Calculated properties

compound; space group; system; functional; remark; formation energy [eV/atom]
trigonal MgHgZnO3; P3m1; -; MACE-MPA-0 (machine-learned potential); -; -1.50
monoclinic Ge3C; Cm; -; DFT-PBE; -; 0.53
Ti3W3Al2C4; P-3m1; -; DFT-PBEsol; -; -0.54
monoclinic Sn2S3Se; Cm; Cm-ordered, unlike-pair fraction 42%; PBE+D3(BJ); -; -0.50
trigonal WMo3S7Se; P3m1; -; r2SCAN+rVV10; doubtful: it includes the strain energy of another functional's geometry; -0.99
InGaAl2O6; R3; -; SevenNet-0 (machine-learned potential); -; -2.33
rhombohedral TiNb5N6; R32; -; PET-MAD-S 1.6 (machine-learned potential); -; -1.45
SnSiGe2; P3m1; P3m1 order with 17% unlike pairs; DFT-PBEsol; -; 0.08
trigonal Ga8P2As3Sb3; P3m1; -; DFT (LDA); -; -0.21
orthorhombic Eu2PrAlO5; Cmc2_1; -; PBE+U; -; -3.38
SnPSe3; P21/c; -; PET-OMAD-S (machine-learned potential); -; -0.25
monoclinic Ti3MoN2; Pc; -; PET-OMat-S (machine-learned potential); -; -1.11
orthorhombic SnSi5; Cmc2_1; -; DFT-PBE; -; 0.19
orthorhombic HfZrTi2Se8; C222; -; SevenNet-l3i5+D3(BJ) (machine-learned potential); doubtful: it relaxed to a cell whose proportions differ from the given one's by over 8%; -1.05
tetragonal zirconium oxysulfide (ZrOS); P-4m2; -; MACE-MPA-0 (machine-learned potential); -; -2.10
orthorhombic CaSrTi2O6; Pmm2; -; r2SCAN+rVV10; doubtful: it includes the strain energy of another functional's geometry; -3.48